Simulation summary

Crystal & Symmetry & Method & Remark & Bulk modulus [GPa] & measured \\
\hline
Ga$_{3}$BN$_{3}$As & P3m1, no. 156 & MACE-MPA-0 (machine-learned potential) & doubtful: the cell is unstable against strain in DFT & 80 & - \\
Cd$_{3}$MgS$_{2}$Se$_{2}$ & P3m1, no. 156 & GGA-PBEsol & - & 55 & - \\
Ir$_{3}$RhIn$_{4}$ & Im$\bar{3}$m, no. 229 & PET-OMAD-S (machine-learned potential) & doubtful: the cell is unstable against strain in DFT & 178 & - \\
Rb$_{2}$YScSe$_{4}$ & P2/m, no. 10 & PET-OMAD-S (machine-learned potential) & - & 40 & - \\
Sc$_{2}$AlO & P6$_{3}$/mmc, no. 194 & MACE-MPA-0 (machine-learned potential) & - & 110 & - \\
Na$_{3}$BiS$_{4}$ & I$\bar{4}$3m, no. 217 & GGA-PBEsol & - & 24 & - \\
YMgLa$_{2}$ & Fm$\bar{3}$m, no. 225 & HSE & - & 34 & - \\
TaPd$_{2}$In & P4/mmm, no. 123 & HSE & - & 166 & - \\
Zr6C3N2 & C2/m & PET-OMAD-S (machine-learned potential) & - & 180 & - \\
Ta$_{4}$Rh$_{3}$Au & I4/mmm, no. 139 & PET-OMat-S (machine-learned potential) & - & 218 & - \\
Ti$_{2}$Zr$_{4}$B$_{3}$C & C2, no. 5 & PET-OMAD-S (machine-learned potential) & - & 124 & - \\
NaPbSb & P4/nmm & PET-OMat-S (machine-learned potential) & - & 21 & - \\
Al$_{3}$As$_{2}$N & Cmc2$_{1}$, no. 36 & PET-OMAD-S (machine-learned potential) & - & 98 & - \\
PdCu2Ga & P4/mmm & GGA-PBEsol & - & 167 & - \\
alpha-PbF2 & Pnma & GGA-PBEsol & - & 51 & bulk modulus 66 GPa (PbCl2 type) \\
In$_{4}$AlSb$_{4}$As & Imm2, no. 44 & GGA-PBEsol & - & 47 & - \\
Mg$_{6}$GaSn & P4/mmm, no. 123 & HSE & - & 45 & - \\
MnFePt$_{2}$Ni$_{4}$ & C222, no. 21 & GGA-PBEsol & - & 210 & - \\
Cs$_{3}$Ga$_{3}$SbAs$_{2}$H$_{3}$ & R3, no. 146 & PBE0-1/3 & - & 32 & - \\
YRuPO & P4/nmm, no. 129 & SevenNet-l3i5 (machine-learned potential) & - & 123 & - \\
Ti$_{4}$P$_{5}$ & I4/m, no. 87 & PET-OMat-S (machine-learned potential) & - & 101 & - \\
PdGeS$_{4}$ & C2/m, no. 12 & rVV10 & - & 48 & - \\
RuRhGa2 & P4/mmm & PET-OMAD-S (machine-learned potential) & - & 201 & - \\
F$_3$Li$_2$Rb & I4/mmm, #139 & GGA-PBEsol & - & 49 & - \\
CaCu$_{2}$Sn$_{2}$ & C2/m, no. 12 & GGA-PBEsol & - & 70 & - \\
CaCo$_{2}$SiP & I4mm, no. 107 & PET-OMat-S (machine-learned potential) & - & 110 & - \\
RuIr$_{7}$ & Fm$\bar{3}$m, no. 225 & HSE & - & 393 & - \\
Cu$_{2}$HgBr$_{2}$I$_{2}$ & P1, no. 1 & GFN1-xTB (tight binding) & - & 20 & - \\
BaSrPdAg & Amm2, no. 38 & GGA-PBEsol & - & 33 & - \\
YScPdCu & F$\bar{4}$3m, no. 216 & SevenNet-0 (machine-learned potential) & - & 84 & - \\
CdHg$_{4}$SeTe$_{4}$ & R3m, no. 160 & GGA-PBEsol & - & 43 & - \\
SrCaZnGa & F$\bar{4}$3m, no. 216 & GGA-PBEsol & - & 36 & - \\